Within r2SCAN+rVV10, glassy (SiO₂)₀.₅₇(GeO₂)₀.₂₉(CaO)₀.₁₄ (remark: a learned potential made the glass) is found to have an ion-clamped dielectric constant of 2.47 and a static dielectric constant ε0 of 6.24.
glassy (In₂O₃)₀.₂₁₂(SnO₂)₀.₄₂₄(GeO₂)₀.₃₆₄ was studied in r2SCAN+rVV10 (remark: a learned potential made the glass), where its ion-clamped dielectric constant equals 3.99 and its static dielectric constant ε0 equals 13.8.
amorphous Si41Al30La29 oxynitride with 32% N was studied in r2SCAN+rVV10 (remark: a learned potential made the glass), where its ion-clamped dielectric constant equals 3.62 and its static dielectric constant ε0 equals 13.5.
glassy Nb₂O₅–La₂O₃ (78 mol% Nb₂O₅, 22 mol% La₂O₃) was studied in r2SCAN+rVV10 (remark: a learned potential made the glass), where its ion-clamped dielectric constant equals 4.56 and its static dielectric constant ε0 equals 23.8.
glassy Ge₄₀Te₂₇S₃₃ (at.%) was studied in r2SCAN+rVV10 (remark: a learned potential made the glass), where its ion-clamped dielectric constant equals 9.95 and its static dielectric constant ε0 equals 15.8.
Within r2SCAN+rVV10, glassy (B₂O₃)₀.₅₆(Al₂O₃)₀.₁₆₄(SiO₂)₀.₁₇₂(MgO)₀.₁₀₃ (remark: a learned potential made the glass) is found to have an ion-clamped dielectric constant of 2.22 and a static dielectric constant ε0 of 4.24.
Within r2SCAN+rVV10, glassy Ge₁₁As₉P₁₂Se₆₈ (at.%) (remark: a learned potential made the glass) is found to have an ion-clamped dielectric constant of 7.33 and a static dielectric constant ε0 of 13.1.
glassy SnO₂–In₂O₃ (83 mol% SnO₂, 17 mol% In₂O₃) was studied in r2SCAN+rVV10 (remark: a learned potential made the glass), where its ion-clamped dielectric constant equals 4.42 and its static dielectric constant ε0 equals 16.3.
glassy Si₀.₅₉Al₀.₄₁O₀.₇₄N₀.₇₁ was studied in r2SCAN+rVV10 (remark: a learned potential made the glass), where its ion-clamped dielectric constant equals 3.29 and its static dielectric constant ε0 equals 7.52.
Within r2SCAN+rVV10, glassy Si₀.₈₉Al₀.₁₁O₁.₀₈N₀.₅₈ (remark: a learned potential made the glass) is found to have an ion-clamped dielectric constant of 2.83 and a static dielectric constant ε0 of 5.73.
glassy In₂₀Ge₁₀As₆Se₆₄ (at.%) was studied in r2SCAN+rVV10 (remark: a learned potential made the glass), where its ion-clamped dielectric constant equals 7.70 and its static dielectric constant ε0 equals 14.1.
Within r2SCAN+rVV10, glassy (La₂O₃)₀.₄₁₈(HfO₂)₀.₅₈₂ (remark: a learned potential made the glass) is found to have an ion-clamped dielectric constant of 4.25 and a static dielectric constant ε0 of 24.3.
Within r2SCAN+rVV10, amorphous Hf60Mg23Ti12Si5 oxide (remark: a learned potential made the glass) is found to have an ion-clamped dielectric constant of 4.12 and a static dielectric constant ε0 of 18.5.
Within r2SCAN+rVV10, amorphous Ta39La33Hf28 oxide (remark: a learned potential made the glass) is found to have an ion-clamped dielectric constant of 4.23 and a static dielectric constant ε0 of 20.4.
Within r2SCAN+rVV10, glassy (In₂O₃)₀.₃₅₄(Ga₂O₃)₀.₁₈₅(ZnO)₀.₃₀₈(SnO₂)₀.₁₅₄ (remark: a learned potential made the glass) is found to have an ion-clamped dielectric constant of 4.19 and a static dielectric constant ε0 of 14.9.
Within r2SCAN+rVV10, glassy (Nb₂O₅)₀.₅₅(TeO₂)₀.₄₅ (remark: a learned potential made the glass) is found to have an ion-clamped dielectric constant of 4.52 and a static dielectric constant ε0 of 27.1.